DFT results

ωB97M-V/SMD//B3LYP-D4 with no outer waters run on [Mn(SO4)(OH)(H2O)4]⁻(aq), distorted octahedral, sextet, ligand bound by 1 sulfuryl O; ligand, in any protonation state: sulfate finished: partial charge on Mn from IAO population analysis = 1.43 e, IAO charge on the SO4 ligand = -1.70 e, mean IAO fragment charge per aquo ligand = 0.01 e, IAO charge on the hydroxide ligand = -0.74 e, IAO partial charge of the most positively charged hydrogen atom = 0.428 e, spin population ρs(Mn) = 4.79